DFT results

Crystal & Symmetry & Method & E_coh/V (AFQMC) [eV/Å³] \\
\hline
LiAlSi & F-43m, #216 & derived from r2SCAN and from AFQMC on cohesion (with the RPA's size correction) & 0.2067 \\
GaAl3N4 & Pm, #6 & derived from r2SCAN and from AFQMC on cohesion (with the RPA's size correction) & 0.5202 \\
chalcopyrite ZnGeP2 & I-42d, #122 & derived from r2SCAN and from AFQMC on cohesion (with the RPA's size correction) & 0.1698 \\
Ca2ZnN2 & I4/mmm, #139 & derived from r2SCAN and from AFQMC on cohesion (with the RPA's size correction) & 0.2332 \\
CaB2C6 & Fmm2 & derived from r2SCAN and from AFQMC on cohesion (with the RPA's size correction) & 0.5906 \\